Relaxed structures from a DFT study of SiH3CH3 adsorbed on Si-terminated C54-TiSi2(111) precovered with 10.3 CH3 per nm²

They can include metastable forms and reference structures, such as a clean host or a free molecule. Learned potentials proposed many of the starting structures, and made any amorphous part.

A slab (C15H48Si49Ti24), relaxed in rev-vdW-DF2 with the first 30 atoms held:
136
Lattice="11.8869 0 0 -3.2621 11.4608 0 0 0 27.5" pbc="T T F"
Si 0.07 2.651 6
Si 6.014 2.651 6
Si 2.945 6.471 6
Si 8.889 6.471 6
Si -0.123 10.292 6
Si 5.82 10.292 6
Si 3.042 1.896 6.934
Si 8.986 1.896 6.934
Si -0.026 5.716 6.934
Si 5.917 5.716 6.934
Si 2.849 9.536 6.934
Si 8.792 9.536 6.934
Ti 5.072 0.384 7.256
Ti 11.016 0.384 7.256
Ti 2.004 4.204 7.256
Ti 7.947 4.204 7.256
Ti -1.065 8.024 7.256
Ti 4.879 8.024 7.256
Ti -0.968 3.448 8.19
Ti 4.975 3.448 8.19
Ti 1.907 7.269 8.19
Ti 7.85 7.269 8.19
Ti -1.162 11.089 8.19
Ti 4.782 11.089 8.19
Si 1.062 1.936 8.512
Si 7.005 1.936 8.512
Si 3.937 5.757 8.512
Si 9.88 5.757 8.512
Si 0.868 9.577 8.512
Si 6.812 9.577 8.512
Si 9.954 1.22 9.407
Si -2.079 8.829 9.429
Si 4.012 1.142 9.461
Si 0.915 5.042 9.472
Si 6.841 5.03 9.465
Si 3.777 8.865 9.49
Si 8.639 11.059 9.623
Si 2.923 3.426 9.704
Si 8.831 3.454 9.707
Si 5.76 7.281 9.696
Si -0.101 7.292 9.796
Si 2.804 11.086 9.829
Si -0.067 2.712 10.499
Si 2.838 6.456 10.522
Si 8.868 6.546 10.547
Si 5.734 10.296 10.565
Si 5.886 2.654 10.705
Si -0.252 10.286 10.752
Ti 7.785 8.791 10.91
Ti 1.885 1.143 10.992
Ti 7.993 1.239 11.019
Ti -1.035 4.994 11.207
Ti 4.914 5.014 11.197
Ti 1.842 8.692 11.376
Ti 10.909 0.424 11.774
Ti 4.875 0.26 11.926
Ti 1.891 4.19 11.876
Ti 7.769 4.243 11.933
Ti 4.781 8.195 11.872
Ti -1.201 8.023 11.977
Si 6.811 6.673 12.137
Si -2.349 10.29 12.14
Si 3.796 2.575 12.162
Si 9.762 2.672 12.414
Si 5.358 10.856 12.775
Si 0.594 6.241 12.917
Si 0.279 2.411 12.964
Si 3.058 6.462 12.965
Si 9.129 6.235 13.051
H 4.992 4.755 13.227
Si 6.815 0.885 13.311
C 6.049 4.369 13.32
Si 3.223 9.82 13.364
H 5.939 3.302 13.573
Si 0.662 9.481 13.563
H 2.507 0.223 13.691
H 4.227 0.696 13.757
C 6.308 7.602 13.792
H 7.757 11.397 13.81
C 3.214 3.123 13.937
H 5.385 8.242 13.851
C -2.213 9.454 13.898
H 2.393 3.891 13.97
H -1.739 8.433 13.987
C 0.234 11.325 14.003
H 7.13 8.261 14.09
C 6.714 11.088 14.103
C 9.176 3.189 14.193
H 8.221 3.746 14.236
H 6.386 4.899 14.227
H 8.636 9.27 14.205
H 2.815 2.256 14.47
H 4.039 3.55 14.518
H 6.17 6.851 14.581
H 9.923 3.813 14.695
H -0.405 4.906 14.691
H -1.745 10.078 14.669
H 6.866 10.151 14.655
H 9.626 0.389 14.812
H 9.015 2.282 14.79
C 0.256 5.779 14.773
C 0.343 2.158 14.895
C 3.429 6.319 14.872
C 8.878 6.306 14.986
H 0.939 1.257 15.115
H 4.395 6.756 15.14
H 0.282 11.37 15.104
C 6.737 1.375 15.175
H 3.434 5.273 15.199
H 11.222 1.988 15.296
H 6.765 2.464 15.311
H 1.155 5.448 15.309
H 7.951 5.791 15.279
H 8.818 7.344 15.345
C 3.573 9.647 15.266
H 0.789 3.008 15.431
H -0.249 6.535 15.38
C 0.662 8.872 15.396
H 4.635 9.885 15.437
H 9.707 5.819 15.508
H 2.657 6.837 15.45
H 5.779 1.016 15.582
H 1.255 7.975 15.576
H 3.387 8.646 15.659
H -0.373 8.656 15.7
H 7.545 0.936 15.778
H 2.988 10.358 15.861
H 1.032 9.667 16.055
H 6.452 8.539 16.543
H 8.81 10.508 16.812
H 9.939 0.017 17.421
C 6.829 8.7 17.564
Si 7.644 10.383 17.741
H 7.542 7.894 17.79
H 5.977 8.607 18.253
H 8.135 10.584 19.137

A slab (C15H48Si49Ti24), relaxed in rev-vdW-DF2 with the first 30 atoms held:
136
Lattice="11.8869 0 0 -3.2621 11.4608 0 0 0 27.5" pbc="T T F"
Si 0.07 2.651 6
Si 6.014 2.651 6
Si 2.945 6.471 6
Si 8.889 6.471 6
Si -0.123 10.292 6
Si 5.82 10.292 6
Si 3.042 1.896 6.934
Si 8.986 1.896 6.934
Si -0.026 5.716 6.934
Si 5.917 5.716 6.934
Si 2.849 9.536 6.934
Si 8.792 9.536 6.934
Ti 5.072 0.384 7.256
Ti 11.016 0.384 7.256
Ti 2.004 4.204 7.256
Ti 7.947 4.204 7.256
Ti -1.065 8.024 7.256
Ti 4.879 8.024 7.256
Ti -0.968 3.448 8.19
Ti 4.975 3.448 8.19
Ti 1.907 7.269 8.19
Ti 7.85 7.269 8.19
Ti -1.162 11.089 8.19
Ti 4.782 11.089 8.19
Si 1.062 1.936 8.512
Si 7.005 1.936 8.512
Si 3.937 5.757 8.512
Si 9.88 5.757 8.512
Si 0.868 9.577 8.512
Si 6.812 9.577 8.512
Si 4.026 1.218 9.409
Si 0.949 5.027 9.45
Si 3.769 8.814 9.44
Si 9.943 1.223 9.48
Si 6.935 5.008 9.485
Si -2.168 8.853 9.453
Si 2.937 3.418 9.684
Si 5.791 7.235 9.697
Si -0.161 7.254 9.71
Si 2.697 11.069 9.673
Si 8.657 11.118 9.735
Si 8.935 3.444 9.807
Si 6.008 2.757 10.533
Si -0.234 10.315 10.476
Si 5.683 10.328 10.524
Si 2.805 6.479 10.635
Si -0.015 2.61 10.734
Si 8.754 6.557 10.81
Ti 7.86 1.106 11.016
Ti 2.124 1.135 11.123
Ti -1.049 5.049 11.055
Ti 4.889 4.966 11.135
Ti 1.729 8.79 11.106
Ti 7.681 8.845 11.076
Ti 1.913 4.26 11.787
Ti 4.7 7.98 11.837
Ti -1.155 8.149 11.839
Ti 5.034 0.408 11.868
Ti 10.746 0.371 11.899
Si 3.979 2.714 12.087
Ti 8.076 4.126 12.08
Si 3.72 10.316 12.235
Si -2.356 10.418 12.319
Si 6.718 6.431 12.45
Si 0.639 6.325 12.73
Si 10.73 3.149 12.805
Si 6.106 9.836 13.037
Si 0.027 10.265 12.958
H 1.739 1.631 13.119
Si 6.238 2.552 13.092
Si 9.663 5.974 13.122
Si 8.943 1.737 13.246
C 2.416 2.517 13.283
Si 3.381 5.789 13.268
H 1.757 3.372 13.592
H 2.29 8.133 13.681
H 4.049 8.359 13.738
C 3.228 7.611 13.916
H -1.537 8.478 13.865
H 5.412 0.101 13.998
H 11.247 0.368 13.974
C 3.03 10.87 13.97
C -2.987 11.177 14.014
C 9.636 7.653 14.093
H 8.637 8.098 14.112
H 2.937 2.283 14.224
H 8.186 4.147 14.335
C 6.446 6.569 14.376
H 1.058 0.333 14.473
C -0.286 3.17 14.544
H 2.721 9.988 14.543
H 3.824 11.39 14.509
C 8.921 4.951 14.583
H 5.535 7.135 14.587
H 0.333 2.276 14.677
H 0.34 4.055 14.706
C 0.52 6.547 14.692
H 8.632 10.374 14.714
H 6.302 5.551 14.763
H 4.306 4.064 14.876
H 7.245 7.051 14.945
C -0.004 10.382 14.911
C 5.98 2.449 15.023
C 3.693 4.959 14.978
H 3.278 7.499 15.013
H 0.406 7.602 14.975
C 6.15 9.72 14.973
H 9.724 4.453 15.131
H -0.337 5.999 15.108
H -1.963 7.36 15.114
C 8.968 1.559 15.169
H 4.917 2.258 15.235
H 1.407 6.159 15.207
H 8.413 5.634 15.266
H 6.909 8.989 15.284
H 0.827 9.796 15.332
H -0.94 9.982 15.327
H 0.112 11.421 15.257
H 10.862 3.142 15.353
H 2.727 4.642 15.406
H 5.183 9.38 15.376
H 6.403 10.674 15.444
H 9.982 1.274 15.477
H 6.541 1.638 15.492
H 6.267 3.387 15.524
H 8.294 0.785 15.553
H 8.714 2.5 15.678
H 4.177 5.625 15.706
H 2.589 2.017 16.42
H -0.1 0.595 16.877
H 0.994 3.355 17.649
C 0.594 0.594 17.73
Si 1.754 2.069 17.659
H -2.1 11.113 17.702
H -0.001 0.607 18.654
H 2.678 2.072 18.832

A slab (C15H48Si49Ti24), relaxed in rev-vdW-DF2 with the first 30 atoms held:
136
Lattice="11.8869 0 0 -3.2621 11.4608 0 0 0 27.5" pbc="T T F"
Si 0.07 2.651 6
Si 6.014 2.651 6
Si 2.945 6.471 6
Si 8.889 6.471 6
Si -0.123 10.292 6
Si 5.82 10.292 6
Si 3.042 1.896 6.934
Si 8.986 1.896 6.934
Si -0.026 5.716 6.934
Si 5.917 5.716 6.934
Si 2.849 9.536 6.934
Si 8.792 9.536 6.934
Ti 5.072 0.384 7.256
Ti 11.016 0.384 7.256
Ti 2.004 4.204 7.256
Ti 7.947 4.204 7.256
Ti -1.065 8.024 7.256
Ti 4.879 8.024 7.256
Ti -0.968 3.448 8.19
Ti 4.975 3.448 8.19
Ti 1.907 7.269 8.19
Ti 7.85 7.269 8.19
Ti -1.162 11.089 8.19
Ti 4.782 11.089 8.19
Si 1.062 1.936 8.512
Si 7.005 1.936 8.512
Si 3.937 5.757 8.512
Si 9.88 5.757 8.512
Si 0.868 9.577 8.512
Si 6.812 9.577 8.512
Si 3.975 1.228 9.425
Si 0.954 5.03 9.407
Si 3.835 8.838 9.443
Si 9.887 1.219 9.481
Si 6.855 5.077 9.49
Si -2.109 8.84 9.456
Si 2.689 11.079 9.642
Si 2.912 3.464 9.682
Si -0.148 7.232 9.655
Si 8.64 11.071 9.72
Si 8.832 3.495 9.758
Si 5.868 7.3 9.851
Si -0.034 2.675 10.46
Si 5.914 2.697 10.528
Si 2.94 6.543 10.514
Si 8.835 6.436 10.719
Si 5.681 10.301 10.714
Si -0.245 10.353 10.688
Ti 1.748 8.748 11.032
Ti 1.955 1.205 11.066
Ti -0.937 4.955 11.125
Ti 7.818 8.813 11.123
Ti 4.874 4.985 11.167
Ti 7.955 1.178 11.255
Ti 4.932 0.458 11.779
Ti -1.089 8.058 11.811
Ti 10.871 0.466 11.902
Ti 1.947 4.204 11.872
Ti 7.702 4.313 11.959
Si 0.951 6.501 12.029
Ti 4.653 8.032 11.951
Si 3.541 10.275 12.149
Si 3.888 2.7 12.319
Si 9.737 2.888 12.359
Si -2.254 10.307 12.39
Si 6.215 2.406 13.049
Si 0.161 2.646 12.962
H -1.222 5.348 13.121
Si 3.12 6.301 13.098
Si 8.3 6.787 13.082
C -0.551 6.247 13.237
H 3.465 0.449 13.289
C 9.195 0.538 13.329
H 8.077 0.593 13.324
Si 5.986 6.044 13.32
Si 6.679 8.43 13.388
H 6.167 10.919 13.413
H -1.22 7.108 13.542
Si 0.148 9.373 13.543
C 3.822 9.591 13.938
C 3.131 3.171 14.048
H 8.138 4.228 14.022
H 4.256 8.552 14
C 0.661 11.148 13.976
H 1.764 11.265 14.011
C 9.04 3.56 14.062
H 2.243 3.847 14.064
H -0.004 6.045 14.171
C -2.675 10.984 14.175
H 11.545 0.119 14.259
H 9.493 1.035 14.264
H 2.823 9.463 14.377
H 1.387 0.172 14.557
H 2.816 2.251 14.559
H 3.896 3.675 14.648
H 9.808 4.16 14.562
H 4.442 10.215 14.593
H 8.74 2.748 14.734
H -2.799 10.121 14.846
C 0.089 2.797 14.916
C 8.984 6.813 14.911
C 6.246 2.071 14.967
C 2.842 6.378 15.014
H 0.313 11.456 14.975
H 9.706 6.024 15.144
H 9.458 7.782 15.127
H 6.839 1.163 15.167
H 0.093 3.853 15.235
C 5.862 5.553 15.181
H 1.818 6.742 15.172
C 6.672 9.024 15.217
H 5.225 1.887 15.33
H 11.068 2.32 15.313
H 6.535 10.112 15.289
H 0.953 2.31 15.383
H 5.062 4.833 15.384
C 0.22 8.731 15.36
H 6.804 5.08 15.494
H 2.934 5.407 15.516
H 3.52 7.088 15.51
H -0.024 7.676 15.53
H 6.675 2.894 15.554
H 8.132 6.694 15.592
H 7.604 8.778 15.738
H 5.697 6.423 15.832
H 5.843 8.551 15.764
H 1.193 8.944 15.832
H -0.533 9.331 15.905
H 2.299 0.745 16.728
H 11.176 0.296 17.219
H -2.629 9.764 17.526
C 1.988 0.718 17.782
Si -2.843 11.167 17.997
H 1.837 1.755 18.114
H 2.814 0.288 18.367
H 8.652 11.121 19.437

A slab (C15H48Si49Ti24), relaxed in rev-vdW-DF2 with the first 30 atoms held:
136
Lattice="11.8869 0 0 -3.2621 11.4608 0 0 0 27.5" pbc="T T F"
Si 0.07 2.651 6
Si 6.014 2.651 6
Si 2.945 6.471 6
Si 8.889 6.471 6
Si -0.123 10.292 6
Si 5.82 10.292 6
Si 3.042 1.896 6.934
Si 8.986 1.896 6.934
Si -0.026 5.716 6.934
Si 5.917 5.716 6.934
Si 2.849 9.536 6.934
Si 8.792 9.536 6.934
Ti 5.072 0.384 7.256
Ti 11.016 0.384 7.256
Ti 2.004 4.204 7.256
Ti 7.947 4.204 7.256
Ti -1.065 8.024 7.256
Ti 4.879 8.024 7.256
Ti -0.968 3.448 8.19
Ti 4.975 3.448 8.19
Ti 1.907 7.269 8.19
Ti 7.85 7.269 8.19
Ti -1.162 11.089 8.19
Ti 4.782 11.089 8.19
Si 1.062 1.936 8.512
Si 7.005 1.936 8.512
Si 3.937 5.757 8.512
Si 9.88 5.757 8.512
Si 0.868 9.577 8.512
Si 6.812 9.577 8.512
Si 4.026 1.218 9.409
Si 3.77 8.813 9.44
Si 9.944 1.223 9.48
Si 0.949 5.027 9.45
Si 6.935 5.008 9.485
Si -2.168 8.853 9.453
Si 2.936 3.418 9.684
Si 5.791 7.235 9.698
Si -0.161 7.254 9.71
Si 2.698 11.069 9.672
Si 8.657 11.118 9.736
Si 8.935 3.444 9.807
Si 6.009 2.757 10.532
Si -0.235 10.314 10.474
Si 5.683 10.328 10.524
Si 2.805 6.479 10.636
Si -0.014 2.61 10.736
Si 8.753 6.557 10.81
Ti 7.86 1.106 11.015
Ti 2.124 1.134 11.125
Ti -1.049 5.05 11.055
Ti 4.889 4.966 11.136
Ti 1.729 8.79 11.105
Ti 7.681 8.846 11.077
Ti 1.912 4.259 11.789
Ti 4.7 7.98 11.837
Ti -1.155 8.149 11.839
Ti 5.036 0.41 11.866
Ti 10.745 0.372 11.899
Si 3.979 2.713 12.084
Ti 8.075 4.127 12.079
Si 3.72 10.315 12.232
Si -2.357 10.417 12.322
Si 6.718 6.431 12.45
Si 0.639 6.326 12.729
Si 10.726 3.152 12.804
Si 6.106 9.836 13.037
Si 0.028 10.264 12.952
H 1.748 1.626 13.13
Si 6.237 2.553 13.092
Si 9.661 5.976 13.121
Si 8.939 1.738 13.246
C 2.42 2.515 13.29
Si 3.38 5.789 13.269
H 1.761 3.367 13.6
H 2.289 8.133 13.682
H 4.048 8.359 13.738
C 3.227 7.611 13.917
H -1.534 8.478 13.868
H 5.415 0.102 13.994
H 11.244 0.37 13.976
C 3.031 10.87 13.967
C -2.99 11.177 14.016
C 9.638 7.654 14.095
H 8.64 8.101 14.116
H 2.959 2.285 14.222
H 8.18 4.15 14.332
C 6.444 6.572 14.376
H 1.056 0.332 14.475
C -0.292 3.171 14.544
H 2.721 9.989 14.541
H 3.826 11.389 14.506
C 8.916 4.952 14.58
H 5.534 7.14 14.586
H 0.318 2.271 14.675
H 0.341 4.052 14.703
C 0.52 6.546 14.692
H 8.628 10.377 14.719
H 6.299 5.555 14.764
H 4.317 4.071 14.878
H 7.243 7.055 14.945
C 0.006 10.385 14.904
C 5.976 2.446 15.024
C 3.693 4.958 14.98
H 3.278 7.501 15.013
H 0.404 7.6 14.977
C 6.15 9.724 14.973
H 9.718 4.452 15.129
H -0.337 5.997 15.106
H -1.962 7.36 15.116
C 8.963 1.56 15.167
H 4.911 2.256 15.233
H 1.408 6.158 15.205
H 0.146 11.422 15.247
H 8.408 5.635 15.264
H 6.906 8.992 15.285
H 0.827 9.785 15.322
H -0.935 10.007 15.328
H 10.858 3.145 15.355
H 2.729 4.63 15.405
H 5.181 9.389 15.376
H 6.408 10.678 15.442
H 8.29 0.786 15.55
H 9.976 1.276 15.481
H 6.535 1.633 15.491
H 6.263 3.382 15.528
H 8.707 2.5 15.675
H 4.168 5.628 15.711
H 2.024 1.956 16.304
H -2.463 10.759 17.31
C 2.084 1.774 17.387
H 11.252 1.227 17.592
H 3.068 1.335 17.607
H 2.024 2.75 17.891
Si 0.694 0.644 17.952
H 0.739 0.459 19.433

A slab (C15H48Si49Ti24), relaxed in rev-vdW-DF2 with the first 30 atoms held:
136
Lattice="11.8869 0 0 -3.2621 11.4608 0 0 0 27.5" pbc="T T F"
Si 0.07 2.651 6
Si 6.014 2.651 6
Si 2.945 6.471 6
Si 8.889 6.471 6
Si -0.123 10.292 6
Si 5.82 10.292 6
Si 3.042 1.896 6.934
Si 8.986 1.896 6.934
Si -0.026 5.716 6.934
Si 5.917 5.716 6.934
Si 2.849 9.536 6.934
Si 8.792 9.536 6.934
Ti 5.072 0.384 7.256
Ti 11.016 0.384 7.256
Ti 2.004 4.204 7.256
Ti 7.947 4.204 7.256
Ti -1.065 8.024 7.256
Ti 4.879 8.024 7.256
Ti -0.968 3.448 8.19
Ti 4.975 3.448 8.19
Ti 1.907 7.269 8.19
Ti 7.85 7.269 8.19
Ti -1.162 11.089 8.19
Ti 4.782 11.089 8.19
Si 1.062 1.936 8.512
Si 7.005 1.936 8.512
Si 3.937 5.757 8.512
Si 9.88 5.757 8.512
Si 0.868 9.577 8.512
Si 6.812 9.577 8.512
Si 4.042 1.202 9.414
Si 0.962 5.036 9.44
Si -2.14 8.832 9.429
Si 3.777 8.831 9.446
Si 9.94 1.203 9.477
Si 6.906 4.974 9.463
Si 2.903 3.431 9.632
Si 5.771 7.23 9.639
Si -0.142 7.247 9.69
Si 2.705 11.078 9.717
Si 8.657 11.078 9.651
Si 8.914 3.421 9.781
Si 5.658 10.264 10.54
Si -0.194 10.371 10.562
Si -0.051 2.608 10.658
Si 2.805 6.484 10.749
Si 8.785 6.549 10.731
Ti 2.036 1.152 10.908
Si 5.963 2.748 10.888
Ti 4.817 4.95 10.946
Ti -1.069 5.045 11.038
Ti 7.688 8.827 11.014
Ti 7.862 1.029 11.083
Ti 1.754 8.808 11.122
Ti 10.876 0.296 11.814
Ti 1.854 4.212 11.791
Ti 4.799 8.021 11.797
Ti -1.171 8.077 11.828
Ti 4.957 0.379 11.928
Ti 8.095 4.242 11.999
Si 6.738 6.415 12.115
Si -2.208 10.365 12.089
Si 3.805 2.659 12.159
Si 3.66 10.187 12.626
Si 10.684 2.993 12.686
Si 0.764 6.43 12.66
Si 0.226 9.916 13.011
Si 6.25 9.852 13.076
Si 7.009 2.208 13.171
Si 9.997 5.863 13.342
Si 9.206 1.242 13.408
H 3.382 7.678 13.431
H 1.205 2.884 13.471
H -1.973 8.581 13.612
H 11.588 0.53 13.736
Si 3.103 5.218 13.679
C -2.619 11.377 13.704
H 5.009 6.918 13.761
H 4.473 0.767 13.945
C 3.978 1.771 13.884
C 6.997 5.573 13.869
H 8.377 7.797 13.857
H 1.443 0.62 13.957
C 0.233 3.141 13.975
H 7.586 4.608 13.958
C 3.931 6.899 14.02
C 9.452 7.619 13.967
H 2.947 1.583 14.214
H 5.996 5.261 14.201
H 0.307 4.143 14.406
C 3.348 10.448 14.542
H -2.742 10.671 14.54
H 4.46 2.377 14.648
H 7.424 6.232 14.637
C 0.844 6.936 14.564
H 1.675 7.635 14.724
H 0.179 2.423 14.809
H 2.438 11.014 14.775
H -0.062 7.466 14.875
C 6.507 9.37 14.938
C 0.005 10.08 14.935
C 6.672 2.513 15.048
H 9.703 7.619 15.04
H 3.251 9.458 15.017
H 4.182 10.969 15.021
C 10.046 5.128 15.136
H 3.867 7.21 15.076
H 6.394 8.282 15.059
H 5.95 3.325 15.191
H 10.078 4.034 15.163
H 0.975 6.083 15.247
H -0.117 11.126 15.244
C 9.481 1.187 15.319
H -0.876 9.523 15.283
H 7.513 9.647 15.288
H 0.887 9.671 15.444
H 10.403 0.624 15.527
H 7.615 2.854 15.495
C 3.138 4.497 15.456
H 6.325 1.623 15.591
H 2.587 3.555 15.574
H 9.12 5.452 15.636
H 5.78 9.851 15.605
H 9.61 2.201 15.723
H -1.003 5.517 15.733
H 4.182 4.337 15.778
H 8.664 0.71 15.874
H 2.715 5.243 16.149
H 1.508 1.357 16.432
H 4.404 0.579 17.156
H 4.18 2.294 17.584
Si 2.038 1.041 17.794
C 3.902 1.265 17.854
H -1.606 11.095 18.119
H 1.366 1.954 18.767
H 4.285 1.062 18.865

A slab (C14H42Si48Ti24), relaxed in rev-vdW-DF2 with the first 30 atoms held:
128
Lattice="11.8869 0 0 -3.2621 11.4608 0 0 0 27.5" pbc="T T F"
Si 0.07 2.651 6
Si 6.014 2.651 6
Si 2.945 6.471 6
Si 8.889 6.471 6
Si -0.123 10.292 6
Si 5.82 10.292 6
Si 3.042 1.896 6.934
Si 8.986 1.896 6.934
Si -0.026 5.716 6.934
Si 5.917 5.716 6.934
Si 2.849 9.536 6.934
Si 8.792 9.536 6.934
Ti 5.072 0.384 7.256
Ti 11.016 0.384 7.256
Ti 2.004 4.204 7.256
Ti 7.947 4.204 7.256
Ti -1.065 8.024 7.256
Ti 4.879 8.024 7.256
Ti -0.968 3.448 8.19
Ti 4.975 3.448 8.19
Ti 1.907 7.269 8.19
Ti 7.85 7.269 8.19
Ti -1.162 11.089 8.19
Ti 4.782 11.089 8.19
Si 1.062 1.936 8.512
Si 7.005 1.936 8.512
Si 3.937 5.757 8.512
Si 9.88 5.757 8.512
Si 0.868 9.577 8.512
Si 6.812 9.577 8.512
Si 3.975 1.227 9.426
Si 0.955 5.03 9.406
Si 3.836 8.838 9.443
Si 9.887 1.219 9.48
Si 6.855 5.077 9.49
Si -2.108 8.84 9.456
Si 2.689 11.078 9.642
Si 2.912 3.464 9.683
Si -0.147 7.232 9.655
Si 8.64 11.07 9.718
Si 8.832 3.495 9.757
Si 5.87 7.301 9.853
Si -0.033 2.676 10.461
Si 5.915 2.697 10.527
Si 2.941 6.544 10.514
Si 8.835 6.438 10.717
Si 5.681 10.3 10.713
Si -0.247 10.352 10.688
Ti 1.749 8.748 11.033
Ti 1.955 1.204 11.068
Ti -0.937 4.955 11.122
Ti 7.82 8.816 11.127
Ti 4.875 4.985 11.168
Ti 7.956 1.178 11.254
Ti 4.931 0.456 11.781
Ti -1.089 8.058 11.809
Ti 10.871 0.464 11.899
Ti 1.946 4.201 11.873
Ti 7.705 4.314 11.958
Si 0.953 6.502 12.027
Ti 4.654 8.031 11.953
Si 3.543 10.275 12.149
Si 3.889 2.7 12.318
Si 9.741 2.888 12.356
Si -2.25 10.308 12.407
Si 6.217 2.408 13.046
Si 0.167 2.635 12.965
H -1.226 5.349 13.113
Si 3.119 6.299 13.101
Si 8.303 6.79 13.08
C -0.55 6.244 13.231
H 3.481 0.457 13.295
C 9.197 0.539 13.326
H 8.08 0.59 13.325
Si 5.989 6.045 13.319
Si 6.681 8.43 13.39
H 6.174 10.92 13.41
H -1.216 7.107 13.539
Si 0.169 9.374 13.53
C 3.829 9.591 13.936
C 3.132 3.17 14.047
H 8.147 4.232 14.02
H 4.262 8.552 14
C 0.663 11.15 13.984
H 1.764 11.269 14.047
C 9.047 3.561 14.058
H 2.244 3.847 14.066
H -0.006 6.036 14.165
C -2.663 10.963 14.204
H 11.553 0.09 14.291
H 9.498 1.04 14.257
H 2.83 9.465 14.378
H 1.395 0.152 14.592
H 2.817 2.25 14.559
H 3.898 3.674 14.645
H 9.816 4.159 14.558
H 4.45 10.216 14.59
H 8.744 2.75 14.732
C 0.094 2.775 14.92
C 8.991 6.818 14.908
H -2.778 10.093 14.867
C 6.253 2.078 14.964
C 2.843 6.357 15.018
H 0.285 11.45 14.974
H 9.709 6.024 15.141
H 9.474 7.784 15.118
H 6.848 1.171 15.165
H 0.114 3.828 15.248
C 5.867 5.553 15.179
H 1.787 6.606 15.187
C 6.672 9.023 15.222
H 5.233 1.892 15.33
H 11.064 2.31 15.309
C 0.259 8.713 15.34
H 6.529 10.109 15.292
H 0.948 2.268 15.386
H 5.102 4.794 15.373
H 6.682 2.903 15.548
H 6.826 5.124 15.505
H 3.044 5.405 15.525
H 3.446 7.138 15.504
H 0.007 7.659 15.502
H 8.141 6.708 15.592
H 7.606 8.78 15.74
H 5.651 6.414 15.828
H 5.845 8.544 15.767
H 1.241 8.908 15.802
H -0.478 9.317 15.901
